Calculated properties

crystal	system	functional	remark	result
Si–Si acid hydrolysis of Si(OH)₃-SiH₃ (silicon cluster model, aqueous, with H₃O⁺)	3 extra explicit H2O, [etchant] = 1 M, associative pathway	LC-ωPBE-D3(BJ)/SMD//B3LYP-D4	this method missed its lab check; probably too high, as the hydronium must stay beside the bond	Gibbs energy change ΔG for forming the prereaction complex from the separated reactants at 25 °C 30.2 kJ mol⁻¹; ΔG‡(TS1) vs. separated reactants (Si–O formation + H transfer, 25 °C) 85.7 kJ mol⁻¹; free energy of the adduct intermediate relative to the isolated reactants at 25 °C 81.3 kJ mol⁻¹; G_rel of TS2 (Si–Si scission + 3 H transfers, 25 °C, zero at isolated reactants) 156.0 kJ mol⁻¹; relative Gibbs energy of the post-reaction complex (25 °C, separated reactants as zero) -58.0 kJ mol⁻¹
dissociation step *CH₃NH → *CH₃ + *NH on the (110) facet of W	-	harmonic transition-state theory on RPBE//rev-vdW-DF2	-	200 °C forward rate constant, log10(k/s⁻¹) -0.2; 300 °C forward rate constant, log10(k/s⁻¹) 2.2; 400 °C forward rate constant, log10(k/s⁻¹) 3.9; log10(k_rev/s⁻¹) at 300 °C, per site at unit coverages -9.4
Mo(110)-(2×1)-O (θ = 1/2, 3-fold hollow sites)	surface Mo atom (bonded to O and 10 Mo, and to O of the adsorbate; 1.1 Å below the adsorbate-free surface's top heavy atom) beside intact adsorbed EtCOOH, at a coverage of 0.89/nm²	r²SCAN+rVV10	-	molybdenum–oxygen bond length 2.11 Å; shortest Mo–Mo bond length 2.62 Å; largest bonded Mo–Mo distance 3.17 Å; interatomic distance of the Mo-O bond (substrate to adsorbate) 2.18 Å
CH₃C(C)CC(CH₃)CHO(ads) → CH₃C(C)CC(CH₃)CO(ads) + H(ads) on the Ru(10-11) surface	-	optB88-vdW//rev-vdW-DF2	the same calculation in rev-vdW-DF2 missed its lab check	activation barrier relative to the adsorbed reactant 0.18 eV